First-principles data

r2SCAN run on amorphous In-Ga-Zn-O (In:Ga:Zn = 3:1:1), In atom (bonded to 6 O at 2.06 to 2.40 Å), quenched sample no. 3, free of defects (remark: such values missed their lab check, which had only other elements; a learned potential made the glass) finished: ¹¹⁵In quadrupolar coupling constant C_Q = -241 MHz, EFG asymmetry parameter η = 0.67
PBEsol run on clean Si(001)-2×1, band of the As-H stretch of AsH2 bonded to Si (the higher in wavenumber of 2 such; one mode per cell) at the reacting site after the step AsH3(g) → AsH2* + H* (at the two atoms of one dimer (bare Si and bare Ge)), 2.4 nm² cell (remark: the product may have lower forms) finished: avg. bond length (stretching bonds) = 1.538 Å
HSE06 on r2SCAN geometries run on amorphous Ga₂O₃, O atom (bonded to 3 Ga; 2.66 Å from the defect) at interstitial H (charge -1; as a hydroxyl; nearest metals Ga at 2.4 Å, Ga at 2.4 Å, Ga at 2.5 Å, Ga at 2.8 Å and Ga at 3.2 Å) (remark: such values missed their lab check; a learned potential made the glass; metals trap two of the electrons, and in HSE06 such forms are almost never as stable as charge +1; includes a lasting rearrangement of the glass) finished: oxygen-17 quadrupolar coupling C_Q = 6.45 MHz
ωB97M-V/SMD//B3LYP-D4 with no outer waters run on aqueous [Al(NO3)(H2O)5]²⁺, octahedral, singlet, ligand bound by 1 O; ligand, in any protonation state: nitrate finished: highest occupied molecular orbital (HOMO) energy = -11.185 eV, E(LUMO) (may correspond to a diffuse state) = 0.276 eV, gas-to-solution transfer energy (continuum solvent model) = -1062.6 kJ mol⁻¹, μ (center-of-mass origin) = 23.34 D
ωB97M-V//ωB97X-D3(BJ) run on gaseous WFCl4, name: tetrachlorofluorotungsten finished: positive-ion energy change on relaxing from the neutral's geometry = -0.34 eV, energy change on structural relaxation of the anion after vertical electron attachment = -0.31 eV
r2SCAN run on amorphous In-Ga-Zn oxide (In:Ga:Zn = 10:1:1), In atom (bonded to 7 O at 2.13 to 2.63 Å), defect-free, quenched sample 4 (remark: such values missed their lab check, which had only other elements; a learned potential made the glass) finished: ¹¹⁵In quadrupolar coupling constant C_Q = 171 MHz, EFG asymmetry parameter η = 0.54
r2SCAN+rVV10 run on a-Al₂O₃, reaction Al-O + H2O → Al-OH + H-O of one molecule with one Al-O bond, for one representative 1.79 Å Al–O bond, attacked Al coordinated by 4 O, leaving O by 3 Al, at 125° and 134° to the breaking bond (remark: a learned potential made the glass; the attacked bond doesn't fully break) finished: calculated HOMO–LUMO gap of the transition-state cell at Γ = 4.21 eV, calculated product-state energy gap of the cell at the Gamma point = 4.26 eV
r2SCAN run on reduced-density amorphous InGaZnO₄ (ρ = 4.75 g cm⁻³), O atom (bonded to 1 In, 1 Ga and 2 Zn; 2.93 Å from the defect) at an O vacancy holding one H (charge +1; as H on metal; the missing O was bonded to 2 In and 1 Zn; nearest metals In at 1.7 Å, In at 2.4 Å, Ga at 3.1 Å, Zn at 3.3 Å and In at 3.6 Å) (remark: not checked against measurements; a learned potential made the glass; without the cell's charged background, about 0.2 eV higher per unit of positive charge; with the core hole its sign may differ) finished: initial-state O 1s binding energy relative to the average for oxygen in the defect-free film = 0.59 eV, defect-induced initial-state shift in the O 1s binding energy of the same atom = -0.10 eV
harmonic transition-state theory on RPBE//rev-vdW-DF2 run on the reaction SiI2CH2CHCH2* → CH2CHCH2* + SiI2* on Si-terminated IrSi(011) (axes b < a < c) finished: log10 of the forward rate coefficient in s⁻¹ at 200 °C = -1.9, log10 of the forward rate coefficient in s⁻¹ at 300 °C = 0.9, log10 of the forward rate coefficient in s⁻¹ at 400 °C = 2.9, lg(k_rev/s⁻¹) at 300 °C, site-normalised, unit coverages = -2.7
B3LYP-D4/C-PCM run on aqueous reaction in which H₂SO₅ oxidizes the germanium cluster model GeH(GeH₃)₂-H at its Ge–H bond, 3 extra waters included explicitly, relative to the preassociated etchant at 1 M, single-step oxidation path (remark: this method missed its lab check; B3LYP-D4 and ωB97M-V disagree, so the saddle may be misplaced; ωB97M-V's barriers for Ge and SiGe are far above those from measured etch rates) finished: ΔG at 25 °C from the lower to the upper of the two points defining the ωB97M-V barrier = 85.0 kJ mol⁻¹
rev-vdW-DF2 run on reaction cyclo[CH(SiCl2)CHCHCHCH]* → (Cp)* + SiCl2* on Ni/Si-terminated NiSi(010) (axes b < a < c) (remark: not checked against measurements) finished: energy change of the surface reaction, each species adsorbed on its own = -0.15 eV
RPBE//rev-vdW-DF2 run on reaction CoH(PF3)4(g) + SiCl4(g) + 3/2 H2(g) → CoSi(s) + 4 PF3(g) + 4 HCl(g) (remark: this method missed its lab check, putting depositions too far uphill) finished: ΔE_elec of reaction = 3.08 eV, Gibbs reaction energy at 200 °C, all gases at 1 bar each = -0.61 eV, Gibbs reaction energy at 300 °C, all gases at 1 bar each = -1.32 eV, Gibbs reaction energy at 400 °C, all gases at 1 bar each = -2.02 eV
r2SCAN+rVV10 run on perovskite SrTiO₃ with 2 Al substituting for Ti and 1 O vacancy per 4 formula units, minimum-energy configuration among those sampled, fully optimized, P4/mmm symmetry, a ≤ b ≤ c in pseudocubic notation (remark: not checked against measurements) finished: length of lattice vector a = 3.809 Å, unit-cell edge length b = 3.809 Å, c-axis lattice constant = 3.894 Å, V/Z = 56.51 Å3, mean interoctahedral B–X–B bond angle = 171.7 degrees
HSE06-D3//r2SCAN+rVV10 run on SbCl₃/α-cristobalite SiO₂(101), single-silanol density 4.9 nm⁻², molecular adsorbate, areal density 0.61 nm⁻² (remark: the same calculation in r2SCAN+rVV10 missed its lab check) finished: binding energy to the surface (negative if bound) = -0.81 eV
r2SCAN-D4//ωB97X-D3(BJ) run on gas-phase dissociative ionization e⁻ + Si(OH)(OEt)3 → Si(OEt)3⁺ + OH + 2 e⁻ (remark: not checked against measurements) finished: 0 K thermochemical threshold energy = 11.53 eV
r2SCAN+rVV10 run on freestanding polar orthorhombic (Pmn2_1) HfO₂ (010) slab with 5 cation layers, indexed with a = 3.4 Å, b = 5.1 Å, c = 3.8 Å, no adsorbates (remark: not checked against measurements) finished: average bond length of 2-fold coordinated O at the surface with the lower vacuum level = 2.05 Å, mean Bader charge on O atoms coordinated by 2 cations on the lower-vacuum-level face = -1.29 e, average bond length of 3-fold coordinated O at the surface with the lower vacuum level = 2.05 Å, mean Bader charge on O atoms coordinated by 3 cations on the lower-vacuum-level face = -1.27 e
ωB97X-D3(BJ) run on gaseous Ta(iPr)Cl4⁻, doublet, anion of: tetrachloro(isopropyl)tantalum finished: zero-point energy = 2.652 eV
PBE0-D3(BJ)/SMD//B3LYP-D4 run on Si-O bond breaking by H2O, with assistance from H₃PO₄, in the water-solvated Si(OSiH₃)₂(OCH₃)-OSiH₃ cluster model of SiO₂, with 3 extra explicit water molecules and 1 M etchant, via an associative route (remark: this method missed its lab check; the change with temperature is unreliable) finished: log10 of the Eyring rate constant per bond (s⁻¹) at 80 °C and 1 M etchant = -3.9, log10 of the Eyring rate constant per bond (s⁻¹) at 160 °C and 1 M etchant = -3.0
r2SCAN+rVV10 run on one Ar atom on free-standing graphene with a ten-atom hole (two fused rings) whose 8 rim atoms each carry one H, physisorbed finished: guest–midplane distance = 2.17 Å, distance to the centre of the defect measured parallel to the sheet = 0.15 Å, Bader charge q on the Ar atom = 0.00 e, minimum interatomic distance d_min between guest argon and the sheet's hydrogen = 3.06 Å, minimum interatomic distance d_min between guest argon and the sheet's carbon = 3.75 Å, greatest distance by which a membrane atom is displaced = 0.20 Å
ωB97M-V/SMD//B3LYP-D4 with no outer waters run on [Ru(C₄H₅NO₄)(H₂O)₃]⁺ dissolved in water, octahedral, doublet, ligand bound by 1 amine N and 2 carboxyl O; ligand, in any protonation state: L-aspartate finished: minimum Wiberg bond order between Ru and a carboxyl O of the ligand = 0.51, highest Wiberg bond index for coordination of the ligand's carboxyl oxygen to ruthenium = 0.52, Ru–N(amine) Wiberg bond index = 0.48, lowest Ru–O(H2O) WBI = 0.26, Ru–H₂O Wiberg bond order (highest value) = 0.32
HSE06 + transition-state theory with r2SCAN prefactors run on H at an interstitial site in amorphous In-Zn oxide (In:Zn = 2:1 at. ratio), structure 7, 168 atoms per cell (remark: a learned potential made the glass; the activation energy is too high, to judge by measurements) finished: activation energy for defect diffusion (charge +1, 100–400 °C) = 1.21 eV, log10 of the diffusion pre-exponential factor D_0 in cm²/s, charge state +1, 100 to 400 °C = -1.8
rev-vdW-DF2//r2SCAN+rVV10 run on bare Rh(111), reaction Et* + H* → C2H6 (ligand's removal by adsorbed hydrogen; following C2H6 → Et* + H*), 0.99 nm² cell (remark: not checked against measurements; its electronic state is in doubt; r2SCAN+rVV10's magnetism here may be an artefact) finished: energy of reaction to the separated products = 0.20 eV, energy change of reaction up to the adsorbed products = -0.07 eV, product desorption energy = 0.27 eV
HSE06-D3(BJ)//r2SCAN+rVV10 run on β-ZrF4(100), reaction ZrBr4* → Zr vacancy + ZrBr4(g) at a top Zr atom (originally bonded to 6 F), 1.54 nm² cell (remark: not checked against measurements; a state may be metastable) finished: desorption energy of the volatile etch product = 1.82 eV
r2SCAN run on SnO₂ (P42/mnm) with a substitutional niobium concentration of 1.7×10²¹ cm⁻³ (6.25% of the tin positions), periodically doped with neutral impurities, r2SCAN cell parameters from before doping, excluding SOC (remark: not checked against measurements; dopant states pin the Fermi level, so the carrier count is an estimate) finished: band velocity relative to the undoped band's (corrected for the array's band folding, conduction band, at the level that 0.5 electrons per dopant would reach) = 0.98, spectral weight kept by the unfolded band (conduction band, at the level that 0.5 electrons per dopant would reach) = 93 %, share of the band on Nb (conduction band, at the level that 0.5 electrons per dopant would reach) = 1.0 %, share of the band on the replaced atom before doping (conduction band, at the level that 0.5 electrons per dopant would reach) = 3.3 %
r2SCAN run on monoclinic (P21/c) ZrO2 with uncompensated vacancies on 1.56% of the O sites, clamped to the polar phase's (111) plane at +2% biaxial strain, in its own lowest orientation, Zr32O63 cell (remark: not checked against measurements) finished: ε_r^S (static, mean) = 21.7, static relative permittivity perpendicular to the film plane, strain held fixed, long axis inclined about 55° and twofold axis about 55° to the normal, the normal within the obtuse monoclinic angle = 22.5, average ion-clamped dielectric constant ε_∞ = 5.22, smallest principal value of ε_r^S (static) = 18.0, intermediate principal static dielectric constant at constant strain = 23.3, largest eigenvalue of the static dielectric tensor at fixed strain = 23.9
r2SCAN-D4//ωB97X-D3(BJ) run on the gas-phase dissociative electron attachment e⁻ + Ge(OMe) → Ge⁻ + OCH3 (remark: not checked against measurements) finished: 0 K thermochemical threshold energy = 2.16 eV
rev-vdW-DF2 run on adsorbed CHNH on Sc–Si-terminated ScSi(010) (lattice constants ordered c < a < b) (remark: this method missed its lab check) finished: formation energy (gas-phase references: CH₄, NH₃, H₂) = 1.02 eV
harmonic transition-state theory on RPBE//rev-vdW-DF2 run on Mo(N(CH₃)₂)4* → Mo(CH₃NCH₂)(N(CH₃)₂)3* + H* on O-precovered Mo(110) (4.6 O/nm²), periodic surface cell of 1.75 square nanometres (remark: may be too fast, as any rise to the separated fragments isn't counted) finished: log10 of the forward rate coefficient in s⁻¹ at 200 °C = 8.1, log10 of the forward rate coefficient in s⁻¹ at 300 °C = 8.9, log10 of the forward rate coefficient in s⁻¹ at 400 °C = 9.5, log10 of the reactive sticking probability at 300 °C, assuming no blocking by the layer = -13.6
ωB97X-D3(BJ) run on the gas-phase ligand exchange WCl6 + SiH2Cl2 → WHCl5 + SiHCl3 finished: r_W–H (new bond in product 1) = 1.65 Å, Mayer bond order of the first product's new tungsten–hydrogen bond = 0.87, W Hirshfeld charge (first product) = 0.53 e, length of the newly formed Si–Cl bond in the second product = 2.03 Å, Mayer's bond order for the new silicon-chlorine bond in the second-listed product = 1.22, q(Si) (Hirshfeld, second product) = 0.35 e
r2SCAN with semicore states run on amorphous In-Ga-Zn oxide (In:Ga:Zn = 1:1:2), O atom (bonded to 1 In, 1 Ga and 1 Zn at 1.82 to 2.05 Å), defect-free, quenched sample 6 (remark: such values missed their lab check; a learned potential made the glass; the sign means little, as η is near 1) finished: oxygen-17 quadrupolar coupling C_Q = 4.83 MHz
r2SCAN+rVV10 run on clean Si(001)-(2×1) surface, ε_xx = ε_yy = +1.5%, reaction Sb (second layer) + Si (top layer) → Sb (top layer) + Si (second layer) (direct exchange between the top two layers; the two bonded atoms swap places directly, with no adatom or vacancy to help), 2.44 nm² simulation cell (remark: not checked against measurements; a bare dimer is flat rather than buckled in some state; on this stretched face a flat dimer may be lower) finished: E_rxn = -1.10 eV
detailed balance with unit sticking on optB88-vdW//rev-vdW-DF2 run on AlCl on Co(0001) (remark: the same calculation in rev-vdW-DF2 missed its lab check on binding energies) finished: log10 of the desorption rate constant in s⁻¹ at 200 °C = -11.7, log10 of the desorption rate constant in s⁻¹ at 300 °C = -7.0, log10 of the desorption rate constant in s⁻¹ at 400 °C = -3.7